When a neutral Cl interstitial in Cs2SeF2Cl4 (I4/mmm) (36-atom cell) is calculated with DFT (r2SCAN), the net spin magnetic moment per cell is 1 μB and the highest spin moment of any atom is 0.503 μB.

We ran DFT (r2SCAN) on an As-on-Te substitution (site 2 of 4) in trigonal Cd5ZnSe2Te4 (P3m1) (1 of 16 replaced) (remark: doubtful) and found that its net spin magnetic moment per cell is 0.489 μB and its highest spin moment of any atom is 0.093 μB.